Simulation summary

When the (100) surface of Ni2AuZn (Pmmn) (10.6 Å film) is calculated with LDA (remark: doubtful: it includes the strain energy of another functional's geometry), the surface formation energy is 2.19 J/m2.

When the (010) face of Pd₄CuSn (C2/m) (d_slab = 8.6 Å) is calculated with PBEsol, the surface formation energy is 1.71 J/m2.

We ran HSEsol on the (010) face of YHf₅N₆ (C2/m) (d_slab = 4.8 Å) (remark: doubtful: it includes the strain energy of another functional's geometry) and found that its surface formation energy is 3.62 J/m2.

We ran r²SCAN+rVV10 on the (100) face of MgScZr (P4/nmm) (d_slab = 8.0 Å) (remark: doubtful: it includes the strain energy of another functional's geometry) and found that its surface formation energy is 1.54 J/m2.

When the (101̄0) face of ordered W₀.₅Mo₀.₅Ru₃ (P3̄m1) (d_slab = 9.4 Å) is calculated with HSEsol (remark: doubtful: it includes the strain energy of another functional's geometry), the surface formation energy is 3.37 J/m2.

When the (001) face of YNi₄Sn₆ (I4̄2m) (d_slab = 9.3 Å) is calculated with r²SCAN, the surface formation energy is 0.59 J/m2.

When the (010) face of lapieite (CuNiSbS₃) (d_slab = 11.1 Å) is calculated with r²SCAN+SOC (remark: doubtful: it includes the strain energy of another functional's geometry), the surface formation energy is 0.65 J/m2.

We ran PET-OMat-S+D3(BJ) (machine-learned potential) on the (001) face of arsenopyrite-type rhodium diantimonide (d_slab = 12.0 Å) and found that its surface formation energy is 1.25 J/m2.

When the (11-20) surface of SrHSBr (P63mc) (7.0 Å film) is calculated with HSE06 (remark: doubtful: it includes the strain energy of another functional's geometry), the surface formation energy is 0.34 J/m2.

We ran PET-MAD-S 1.6 (machine-learned potential) on the (110) surface of CaLa4Zn5 (P4/mmm) (7.8 Å film) and found that its surface formation energy is 0.82 J/m2.

When the (001) face of barium tungstate (P2₁/m) (d_slab = 21.8 Å) is calculated with HSE06, the surface formation energy is 0.37 J/m2.

When the (110) face of HfZrMoIr (F4̄3m) (d_slab = 9.2 Å) is calculated with r²SCAN+SOC (remark: doubtful: it includes the strain energy of another functional's geometry), the surface formation energy is 2.42 J/m2.

When the (110) face of HfIrSn (F4̄3m) (d_slab = 11.1 Å) is calculated with vdW-DF-cx (remark: doubtful: it includes the strain energy of another functional's geometry), the surface formation energy is 1.84 J/m2.

When the (010) face of GaAlSSe₂ (Cc) (d_slab = 11.5 Å) is calculated with PET-OMAD-S (machine-learned potential), the surface formation energy is 0.36 J/m2.

We ran HSE06 on the (100) surface of TiCoNiZn (I-4m2) (7.7 Å film) (remark: doubtful: it includes the strain energy of another functional's geometry) and found that its surface formation energy is 2.36 J/m2.

When the (110) surface of Sc2InAlN4 (P4/mmm) (11.1 Å film) is calculated with PBEsol, the surface formation energy is 0.99 J/m2.

We ran PBEsol+U on the (100) surface of UO3 (P212121) (10.4 Å film) and found that its surface formation energy is 0.68 J/m2.

When the (100) face of CuGa₂AsSe₂ (Cmc2₁) (d_slab = 11.9 Å) is calculated with r²SCAN+D3(BJ)-ATM, the surface formation energy is 0.41 J/m2.

We ran r²SCAN+SOC on the (10-10) surface of Zn3S2Se (P31m) (17.3 Å film) (remark: doubtful: it includes the strain energy of another functional's geometry) and found that its surface formation energy is 0.42 J/m2.

When the (010) face of K₂SrCd₂O₄ (C2/m) (d_slab = 3.7 Å) is calculated with r²SCAN, the surface formation energy is 0.59 J/m2.

We ran optB86b-vdW on the (100) face of TiPdNiAu (I4̄m2) (d_slab = 5.8 Å) (remark: doubtful: it includes the strain energy of another functional's geometry) and found that its surface formation energy is 2.26 J/m2.

When the (112̄0) face of Ir₃Pt (R3̄m) (d_slab = 8.2 Å) is calculated with HSE03 (remark: doubtful: it includes the strain energy of another functional's geometry), the surface formation energy is 2.85 J/m2.

When the (001) face of layered perovskite distrontium ruthenate (d_slab = 6.3 Å) is calculated with r²SCAN, the surface formation energy is 0.80 J/m2.

When the (110) face of Y₃CoTe (P2₁/m) (d_slab = 10.4 Å) is calculated with r²SCAN (remark: doubtful: it includes the strain energy of another functional's geometry), the surface formation energy is 1.16 J/m2.